compound & symmetry & theory & remark & hole effective mass (harmonic mean over directions) [m₀] \\
\hline
GeH2I2 & C2/m & rVV10 & doubtful: it relaxed to a cell whose proportions differ from the given one's by over 8% & 1.171 \\
BaNaSeF & No. 129 & r2SCAN & doubtful & 1.040 \\